Simulation summary

| formula | symmetry | case | theory | result |
|---|---|---|---|---|
| AgInSn intermetallic | F-43m | - | HSE06 | electronic DOS in a window of about ±0.2 eV centered on the Fermi energy 0.341 states/eV per atom; mean Fermi speed 13.51 10⁵ m/s |
| Mg3Pt2In2 intermetallic | R-3m | - | r2SCAN | ρ_calc 8.574 g/cm³; average nearest-neighbor distance ⟨d_NN⟩ 2.713 Å; unit-cell edge length a 4.632 Å; unit-cell parameter c 21.66 Å; ⟨d⟩ from the Pt site to its 11 NNs 2.912 Å |
| ZrTiMoO6 | Cm | on the lattice of HfZrMoO6 | PBEsol | largest local spin magnetic moment μ_spin 1.474 μ_B |
| ScGe2InTe5 | P3m1 | - | optPBE-vdW | cell volume per atom 30.4 A^3/atom |